DFT results

r2SCAN+rVV10//rev-vdW-DF2 predicts that the reaction CH3CHCH* → CH2CHCH* + H* on Ir(100) (remark: not checked against measurements) has a reaction energy with each species adsorbed separately of -0.77 eV.

optB88-vdW//rev-vdW-DF2 predicts that cyclo[C(CH2)CHCHCHCH](ads) → cyclo[C(CH)CHCHCHCH](ads) + H(ads) on Si-terminated HfSi(210) (axis convention b < c < a) (remark: not checked against measurements) has a reaction energy with each species adsorbed separately of 0.49 eV.

r2SCAN+rVV10 predicts that the reaction B-N + HBr → B-Br + H-N of one molecule with one B-N bond in amorphous SiBCN with 8% H (modelled as Si28B24N54C8H10) (at one 1.45 Å bond picked for a low transition state, with the attacked B bonded to 3 N, and the leaving N to 1 H and 2 B at angles of 104° and 118° to the bond) (remark: this method missed its lab check on reaction energies; the glass is a bond-switching model; this glass's gap and easiest reactions may be those of defects; the molecule splits at another bond first; the attacked bond doesn't fully break) has an energy of the product minus that of the free molecule plus the empty glass of -1.61 eV.

r2SCAN+rVV10//rev-vdW-DF2 gives the elementary step SiH2Cl2* → SiH2Cl* + Cl* on Mo3Si(110) (Si termination) with CO pre-adsorbed at 3.0 per nm² (A = 1.35 nm²) (remark: not checked against measurements; an adsorbed state may be short-lived; it may split as it lands) a reaction energy with each species adsorbed separately of 0.04 eV.

rev-vdW-DF2 gives H2O(ad) → OH(ad) + H(ad) on Cp/Rh(211) (Cp precoverage 1.7 × 10¹⁴ cm⁻²) (A = 1.78 nm²) (remark: not checked against measurements; the search may have missed a lower arrangement of the layer) a reaction energy with each species adsorbed separately of -0.50 eV.

RPBE//rev-vdW-DF2 predicts that the reaction CH3CH(CH3)OH* → CH3CH(CH3)O* + H* on Si/Ti-terminated C54-TiSi2(131) (axes a < b < c) (remark: not checked against measurements) has a reaction energy with each species adsorbed separately of -0.62 eV.

r2SCAN+rVV10 predicts that the reaction O-H* + O-Ti(C5Me5)(OMe)2* → (O)2Ti(C5Me5)(OMe)* + MeOH (later ligand exchange; following O-H* + Ti(C5Me5)(OMe)3 → O-Ti(C5Me5)(OMe)2* + MeOH; the grafted Ti is bonded to one O of the surface) on a-SiO2 (4.1 OH/nm²) (simulation cell of area 1.45 nm²) (remark: not checked against measurements; may be largely strain; one patch of a glass that a learned potential made) has a reaction energy to the separated products of 1.05 eV, a ΔEr to the adsorbed state, before desorption of 0.92 eV and a ΔE_des (gaseous product) of 0.13 eV.

r2SCAN+rVV10//rev-vdW-DF2 gives the reaction Mo(CH3NCH2)(N(CH3)2)3* → Mo(N(CH3)2)3* + CH3NCH2* on Mo/Si-terminated tetragonal MoSi2(110) (remark: this method puts whole depositions too far uphill) a reaction energy with each species adsorbed separately of -0.99 eV.

r2SCAN+rVV10//rev-vdW-DF2 predicts that the conversion of RuF5* + Al* to RuF4* + AlF* over RuAl(110) with a mixed Al–Ru termination (remark: this method puts whole depositions too far uphill; the energy of spin polarization is rev-vdW-DF2's; the slab's lower magnetic state isn't used) has a reaction energy with each species adsorbed separately of -2.10 eV.

r2SCAN+rVV10//rev-vdW-DF2 predicts that the reaction NH3* + I* → NH2* + HI* on Mo(110) precovered with 6.2 I per nm² (1.12 nm² cell) (remark: not checked against measurements) has a reaction energy with each species adsorbed separately of 1.70 eV.

HSE06-D3(BJ)//r2SCAN+rVV10 gives the ligand transfer F* + GeCl4 → Cl* + GeFCl3, which hands Cl to a top Ga atom (originally bonded to 3 F and 2 O) on (010) surface of fluorinated β-Ga2O3, 11.6 F atoms/nm² (cell area 1.37 nm²) (remark: not checked against measurements; the ligand ends on another atom; the surface is metastable, as it has a lower form) a reaction energy from the most stable bound state found to the separated products of 0.95 eV.

r2SCAN+rVV10//rev-vdW-DF2 gives the reaction SiN(CH3)2* → N(CH3)2* + Si* on Ni/Si-terminated NiSi(010) (axes b < a < c) (remark: not checked against measurements) a reaction energy with each species adsorbed separately of 0.04 eV.

r2SCAN+rVV10 gives the reaction Si-H + NH3 → Si-NH2 + H2 of one molecule with one Si-H bond in Si-rich hydrogenated amorphous silicon nitride (a-SiN:H, 13 at.% H, Si52N56H16 supercell) (at one 1.49 Å bond picked for a low product, with the attacked Si bonded to 1 H, 2 N and 1 Si, and the leaving H to 1 Si) (remark: this method missed its lab check on reaction energies; the glass is a bond-switching model) a reaction energy E_rxn (w.r.t. the isolated molecule and bare glass, by-product outgassed, negative if downhill) of -0.86 eV.

RPBE//rev-vdW-DF2 gives the dissociation of adsorbed CFO into adsorbed CO and F on Pt(111) (remark: not checked against measurements) a reaction energy with each species adsorbed separately of -0.06 eV.

r2SCAN+rVV10//rev-vdW-DF2 gives the reaction Rh(Cp)* → Rh(cyclo[CCHCHCHCH])* + H* on Al/Rh-terminated RhAl(110) precovered with 3.0 Cl per nm² (1.01 nm² cell) (remark: this method puts whole depositions too far uphill) a reaction energy with each species adsorbed separately of 0.22 eV.

RPBE//rev-vdW-DF2 gives the reaction iPr-dad* → CH3CH(CH2)NCHCHNCH(CH3)CH3* + H* on Al-terminated NiAl(100) (iPr-dad: 1,4-diisopropyl-1,4-diazabutadiene) (remark: not checked against measurements) a reaction energy with each species adsorbed separately of -0.53 eV.

r2SCAN+rVV10 predicts that the etch step ClF3(g) → Cl (on 1 Ti) + 3 F (each on 1 Ti) (ClF3 breaking its Cl-F bond) on unpassivated TiN(100) surface (cell area 1.16 nm²) (remark: not checked against measurements) has a ΔE from the separated reactants to the product of -13.80 eV.

rev-vdW-DF2 gives the reaction Co(tmeda)Cl2* → Co(tmeda)Cl* + Cl* on Co/Si-terminated CoSi2(110) (tmeda: tetramethylethylenediamine) (remark: this method puts whole depositions too far uphill) a reaction energy with each species adsorbed separately of -0.65 eV.

rev-vdW-DF2//r2SCAN+rVV10 predicts that the etch step (*NH)(*O)Si(OH)2 + H2O(g) → (*NH)Si(OH)3 + *OH (H2O breaking the Si-O back bond, with a neighbouring group of the surface as the proton's relay; once the site has reacted with 1 H2O) on amorphous Si2N2O with NH2, OH and NH surface densities of 1.7, 3.4 and 3.4 nm⁻², respectively (four-coordinate Si site, Si-O = 1.62/1.63/1.66 Å and Si-N = 1.71 Å in the initial state, 1.66 Å bond dissociates, 1.18 nm² periodic cell) (remark: not checked against measurements; its edge-sharing tetrahedra may be unusually reactive; one patch of a glass that a learned potential made; one site of one small amorphous model; the surface is metastable, as it has a lower form) has a reaction energy ΔEr (product relative to isolated reactants) of 0.35 eV.

RPBE//rev-vdW-DF2 gives the elementary step SiH3CH3* → SiH2CH3* + H* on TaSi2(10-12) (Si termination) with N(CH3)2 pre-adsorbed at 3.9 per nm² (A = 1.53 nm²) (remark: not checked against measurements; an adsorbed state may be short-lived; the surface itself rearranges) a reaction energy with each species adsorbed separately of -0.16 eV.

r2SCAN+rVV10 predicts that the etch step (*Ge)(*GeF)(*Si)SiF + F(g) → (*GeF)(*Si)SiF2 + *Ge• (F• breaking the Si-Ge back bond, from the Si side) on Si0.5Ge0.5(100)-(2×1), with one F on each dimer atom (at a site where one Si atom starts bonded to F at 1.59, Si at 2.36, Ge at 2.39, Ge at 2.47 Å, 1.22 nm² cell) (remark: not checked against measurements; its electronic state is in doubt; one random arrangement of the alloy) has a ΔE from the separated reactants to the product of -3.85 eV.

rev-vdW-DF2//r2SCAN+rVV10 predicts that the reaction AlMe2* → AlMe* + Me* (further dissociation; following AlMe3 → AlMe2* + Me*; the grafted Al is bonded to two Si of the surface) on bare Si(100)-p(2×2) with buckled dimers (simulation cell of area 1.18 nm²) (remark: not checked against measurements) has a total-energy change on reaction of -0.72 eV and a reaction energy (to the product, at the best site found) of -1.12 eV.

rev-vdW-DF2 predicts that the reaction Si2Cl6* → 2 SiCl3* on Ni-terminated δ-Ni2Si(100) (axes b < a < c) precovered with 1.9 PF3 per nm² (A = 1.05 nm²) (remark: not checked against measurements) has a reaction energy with each species adsorbed separately of -2.13 eV.

rev-vdW-DF2 gives the elementary step SiCl2CH3* → SiClCH3* + Cl* at the Si/Ti-terminated (0001) surface of Ti5Si3 (remark: not checked against measurements; the program warned about an electronic state) a reaction energy with each species adsorbed separately of -1.19 eV.